Computed values

1. FePt4Pd3 [I4/mmm]: r²SCAN-L formation enthalpy -0.13 eV/atom
2. Ag2Cu3 [R-3m]: HSEsol computed band gap 0.00 eV
3. half-Heusler ZrPtPb: vdW-DF3-opt2 directional harmonic mean hole mass ⟨1/m_h*⟩⁻¹ 0.332 mₑ, VRH shear modulus G 54.66 GPa, Hill-averaged Young's modulus 143.8 GPa, C11 193.3 GPa, C12 98.10 GPa
4. C8H10Se4 [P2_1]: DFT-LDA (remark: doubtful: it includes the strain energy of another functional's geometry) formation enthalpy 0.02 eV/atom
5. ScNbZn4 [F-43m]: r2SCAN meta-GGA DOS within ~0.2 eV of E_F 1.425 states/eV per atom
6. Ta2WGe2 [P4/mbm], -1.5% biaxial strain in the (001) plane: r2SCAN meta-GGA out-of-plane strain normal to (001) 1.675 %
7. C20H16Br4FeS8Se8 [P-1], -1.6% biaxial strain in the (010) plane: rVV10 magnetization M 0.08 μB per atom
8. CaPdAuGa2 [I-4m2], at 2.5 GPa: HSE06 hybrid DFT computed band gap 0.00 eV
9. CsBiSSe [R3m], +1.6% biaxial strain in the (0001) plane: r²SCAN+SOC conduction-band effective mass 0.25 mₑ
10. L10 NbIr, -2.4% biaxial strain in the (100) plane: PET-MAD-S 1.6 (machine-learned potential) energy relative to the unstrained structure 20.55 meV atom⁻¹, mean in-plane normal stress in the tension-positive convention -8.761 GPa
11. YGe2 [I4_1/amd], on the lattice of YSi2: r2SCAN meta-GGA DOS within ~0.2 eV of E_F 0.350 states/eV per atom
12. Co4AuSn5 [P4/mmm]: WC (remark: doubtful: it includes the strain energy of another functional's geometry) formation enthalpy 0.10 eV/atom
13. Ga2Al3P5 [Cm]: GFN1-xTB (tight binding) cell volume per atom 21.8 Å3/atom
14. Hf2SiPTe2 [P-4m2]: DFT-LDA DOS within ~0.2 eV of E_F 0.225 states/eV per atom
15. TiNi6Si [P4/mmm]: r²SCAN+rVV10 computed band gap 0.00 eV
16. Ca2CdPBi [Cmc2_1], -1.5% uniaxial strain along [100]: HSE06 hybrid DFT computed minimum direct band gap 0.721 eV, energy relative to the unstrained structure 1.733 meV atom⁻¹, uniaxial stress (+ tensile, − compressive) -1.292 GPa
17. TaNO2F6 [C2/m], at 1 GPa: rev-vdW-DF2 cell volume per atom 13.1 Å3/atom
18. Ni2AgAl4 [R-3m]: r2SCAN meta-GGA cell volume per atom 16.0 Å3/atom
19. Ca4Cu2S5O [C2/m]: SevenNet-0 (machine-learned potential) cell volume per atom 19.6 Å3/atom
20. Au2InSb [P2_1/m], P21/m order with 40% unlike pairs: PET-OMat-S (machine-learned potential) energy per atom referenced to the Pm atomic arrangement 2.877 meV atom⁻¹
21. Cu6In2SnSb [P-6m2]: PET-OMat-S (machine-learned potential) C44 15.39 GPa, VRH Poisson's ratio 0.405, polycrystalline longitudinal sound velocity 3.580 km/s, speed of sound (shear waves, polycrystal) 1.433 km/s, θ_D from the mean sound velocity 185.4 K
22. C4OS5 [Pc], at 8 GPa: HSE06+D3 computed band gap 1.88 eV
23. NbAu [P4/mmm]: HSE06 hybrid DFT cell volume per atom 17.3 Å3/atom
24. TaNbO4 [Pmn21], at 10 GPa: DFT (PBEsol) cell volume per atom 11.3 Å3/atom
25. Ni2AuSn4 [R-3m], at 16 GPa: PET-OMat-S (machine-learned potential) cell volume per atom 17.8 Å3/atom
26. Ba3ZrTi2O9 [Pmm2]: HSE06 hybrid DFT computed minimum direct band gap 3.986 eV
27. TiMo3Se2Te6 [P3m1], -0.5% biaxial strain in the (0001) plane: r²SCAN+rVV10 DOS within ~0.4 eV of E_F 0.245 states/eV per atom, energy relative to the unstrained structure 0.739 meV atom⁻¹, mean in-plane normal stress in the tension-positive convention -0.801 GPa
28. YC [Fm-3m]: DFT (PBEsol) cell volume per atom 15.9 Å3/atom
29. Sr4PdAu3 [Pmm2]: TM (remark: doubtful: it includes the strain energy of another functional's geometry) formation enthalpy -0.56 eV/atom
30. Hf3Cr2C2N3 [R3m]: DFT (PBEsol) mass per unit volume 11.17 g/cm³, average nearest-neighbor distance ⟨d_NN⟩ 2.150 Å, lattice parameter a 3.134 Å, lattice constant c 36.97 Å, average Hf-site bond length (6 nearest neighbors) 2.244 Å
31. CdSiF6 [R-3]: WC formation enthalpy -2.81 eV/atom
32. ordered PbS0.2Te0.8 [R-3m], +2.25% biaxial strain in the (11-20) plane: vdW-DF-cx computed band gap 0.58 eV